At the PET-OMat-S (machine-learned potential) level, Al3P2As (Imm2) shows a bulk modulus of 77 GPa. At the PET-OMat-S (machine-learned potential) level, HfNb2Mo3N6 (P-62m) shows a bulk modulus of 322 GPa. According to PET-OMAD-S (machine-learned potential), Ti4W2NbMoSi8 (Amm2) has a bulk modulus of 171 GPa. According to rev-vdW-DF2, Ge4S2SeTe (Pm) has a bulk modulus of 29 GPa. At the PET-OMat-S (machine-learned potential) level, VWCo2Si2 (Pmc21) shows a bulk modulus of 232 GPa. At the MACE-MPA-0 (machine-learned potential) level, Lu2TaAsO8 (Cm) shows a bulk modulus of 156 GPa. At the PBEsol level, Cd4S3O (Pm-3m) shows a bulk modulus of 92 GPa. According to SevenNet-l3i5 (machine-learned potential), VNbO4 (I41md) has a bulk modulus of 200 GPa. At the MACE-MPA-0 (machine-learned potential) level, RuRhCo2 (P4/mmm) shows a bulk modulus of 232 GPa. At the GFN1-xTB (tight binding) level, silicon shows a bulk modulus of 84 GPa. In experiments on it, the bulk modulus is 98 GPa (diamond). According to MACE-MPA-0 (machine-learned potential), GaBP2 (P3m1) has a bulk modulus of 93 GPa. At the SevenNet-l3i5 (machine-learned potential) level, gold shows a bulk modulus of 139 GPa. Measurements on Au (Fm-3m) find a bulk modulus of 173 GPa (fcc, 293 K, adiabatic, from elastic moduli). According to PET-OMat-S (machine-learned potential), RuCoAl2 (P4/mmm) has a bulk modulus of 180 GPa. According to MACE-MPA-0 (machine-learned potential), B3 zinc(II) oxide has a bulk modulus of 129 GPa. Experimentally, ZnO (hexagonal, P63mc) has a bulk modulus of 143 GPa (293 K, polycrystal average from single-crystal data). According to GFN1-xTB (tight binding), ordered AlP0.25As0.5Sb0.25 (P-42m) has a bulk modulus of 70 GPa. At the PET-OMat-S (machine-learned potential) level, VTaNbC3 (Imm2) shows a bulk modulus of 286 GPa. According to MACE-MPA-0 (machine-learned potential), Hf2RuNi (P4/mmm) has a bulk modulus of 155 GPa. According to PBEsol, ordered TiSi0.5Ge0.5 (P-6m2) has a bulk modulus of 117 GPa. At the PET-OMat-S+D3(BJ) (machine-learned potential) level, In3GaSe2S2 (P3m1) shows a bulk modulus of 29 GPa. According to MACE-MPA-0+D3(BJ) (machine-learned potential), Au2WS4 (P-42m) has a bulk modulus of 33 GPa. At the PET-MAD-S 1.6 (machine-learned potential) level, InAl2N2P (P3m1) shows a bulk modulus of 124 GPa. At the PET-MAD-S 1.6+D3(BJ) (machine-learned potential) level, ordered MgS0.25Se0.25Te0.5 (Pmm2) shows a bulk modulus of 45 GPa. According to GFN1-xTB (tight binding), Sn2Ge3Si7 (P3m1) has a bulk modulus of 74 GPa. At the r2SCAN level, Be3ZnS2Te2 (R3m) shows a bulk modulus of 70 GPa. According to MACE-MPA-0 (machine-learned potential), MoSiO4 (Cmmm) has a bulk modulus of 228 GPa. According to PBEsol, ordered AgI0.75Br0.25 (Pm-3m) has a bulk modulus of 48 GPa. At the PBE level, GaAl2AsP2 (Imm2) shows a bulk modulus of 75 GPa. At the PET-MAD-S 1.6 (machine-learned potential) level, ordered Cs0.5K0.5Na4Ba (P3m1) shows a bulk modulus of 7 GPa. According to MACE-MPA-0 (machine-learned potential), ordered Mg0.5Zn0.5O (P4/mmm) has a bulk modulus of 165 GPa. According to PBE, YbZrSi2 (Amm2) has a bulk modulus of 91 GPa. According to PET-MAD-S 1.6 (machine-learned potential), AuGaTe2 (P3m1) has a bulk modulus of 50 GPa. According to PBEsol+D3, zinc-blende ZnS (F-43m) has a bulk modulus of 99 GPa. In the lab, it shows a bulk modulus of 77.6 GPa (zincblende).